- Mo(110) with adsorbed SiH3Br: detailed balance with unit sticking on RPBE//rev-vdW-DF2 (remark: the same calculation in rev-vdW-DF2 missed its lab check on binding energies; some starts fell apart, so it may be short-lived) log10 of the desorption rate constant in s⁻¹ (200 °C) -3.1, log10 of the desorption rate constant in s⁻¹ (300 °C) 0.3, log10 of the desorption rate constant in s⁻¹ (400 °C) 2.7
- adsorbed Al(CH3)Cl2 on Al-terminated Al3Ti(110): detailed balance with unit sticking on rev-vdW-DF2 (remark: this method missed its lab check on binding energies) log10 of the desorption rate constant in s⁻¹ (200 °C) -1.2, log10 of the desorption rate constant in s⁻¹ (300 °C) 1.9, log10 of the desorption rate constant in s⁻¹ (400 °C) 4.1
- cyclic CH2CH2CH2CH2CHCH adsorbed on the Si-terminated (10-11) surface of hexagonal MoSi2: detailed balance with unit sticking on optB88-vdW//rev-vdW-DF2 (remark: the same calculation in rev-vdW-DF2 missed its lab check on binding energies) log10 of the desorption rate constant in s⁻¹ (200 °C) 3.9, log10 of the desorption rate constant in s⁻¹ (300 °C) 6.3, log10 of the desorption rate constant in s⁻¹ (400 °C) 8.0
- Si2Cl6 adsorbed on Si-terminated C49-TiSi2(021) (axes a < c < b): detailed balance with unit sticking on r2SCAN+rVV10//rev-vdW-DF2 (remark: the same calculation in rev-vdW-DF2 missed its lab check on binding energies) log10 of the desorption rate constant in s⁻¹ (200 °C) 12.5, log10 of the desorption rate constant in s⁻¹ (300 °C) 13.2, log10 of the desorption rate constant in s⁻¹ (400 °C) 13.7
- adsorbed Zn(C2H5)(acac) on the ruthenium (0001) surface, acac: acetylacetonate: detailed balance with unit sticking on r2SCAN+rVV10//rev-vdW-DF2 (remark: the same calculation in rev-vdW-DF2 missed its lab check on binding energies) log10 of the desorption rate constant in s⁻¹ (200 °C) -15.1, log10 of the desorption rate constant in s⁻¹ (300 °C) -9.0, log10 of the desorption rate constant in s⁻¹ (400 °C) -4.7
- PF3 on Al/Rh-terminated RhAl(110): detailed balance with unit sticking on RPBE//rev-vdW-DF2 (remark: the same calculation in rev-vdW-DF2 missed its lab check on binding energies) log10 of the desorption rate constant in s⁻¹ (200 °C) 4.8, log10 of the desorption rate constant in s⁻¹ (300 °C) 6.8, log10 of the desorption rate constant in s⁻¹ (400 °C) 8.2
- atomic Cl adsorbate/IrAl(110) (mixed Al/Ir termination): detailed balance with unit sticking on r2SCAN+rVV10//rev-vdW-DF2 (remark: the same calculation in rev-vdW-DF2 missed its lab check on binding energies) log10 of the desorption rate constant in s⁻¹ (200 °C) -21.6, log10 of the desorption rate constant in s⁻¹ (300 °C) -15.4, log10 of the desorption rate constant in s⁻¹ (400 °C) -11.0
- cyclo[CH(SiCl3)CHCHCHCH] adsorbed on Si-terminated PtSi(011) (axes b < a < c): detailed balance with unit sticking on rev-vdW-DF2 (remark: this method missed its lab check on binding energies) log10 of the desorption rate constant in s⁻¹ (200 °C) -2.9, log10 of the desorption rate constant in s⁻¹ (300 °C) 0.9, log10 of the desorption rate constant in s⁻¹ (400 °C) 3.6
- Ir(211) with adsorbed CF4: detailed balance with unit sticking on optB88-vdW//rev-vdW-DF2 (remark: the same calculation in rev-vdW-DF2 missed its lab check on binding energies) log10 of the desorption rate constant in s⁻¹ (200 °C) 12.3, log10 of the desorption rate constant in s⁻¹ (300 °C) 12.6, log10 of the desorption rate constant in s⁻¹ (400 °C) 12.7
- Br(ads) on tetragonal WSi2(112), Si-terminated: detailed balance with unit sticking on rev-vdW-DF2 (remark: this method missed its lab check on binding energies) log10 of the desorption rate constant in s⁻¹ (200 °C) -20.7, log10 of the desorption rate constant in s⁻¹ (300 °C) -14.7, log10 of the desorption rate constant in s⁻¹ (400 °C) -10.4
- Rh(111) with adsorbed N2H4: detailed balance with unit sticking on optB88-vdW//rev-vdW-DF2 (remark: the same calculation in rev-vdW-DF2 missed its lab check on binding energies) log10 of the desorption rate constant in s⁻¹ (200 °C) 1.5, log10 of the desorption rate constant in s⁻¹ (300 °C) 4.2, log10 of the desorption rate constant in s⁻¹ (400 °C) 6.0
- CH3CCH on Co/Si-terminated CoSi2(110): detailed balance with unit sticking on RPBE//rev-vdW-DF2 (remark: the same calculation in rev-vdW-DF2 missed its lab check on binding energies) log10 of the desorption rate constant in s⁻¹ (200 °C) 0.7, log10 of the desorption rate constant in s⁻¹ (300 °C) 3.6, log10 of the desorption rate constant in s⁻¹ (400 °C) 5.7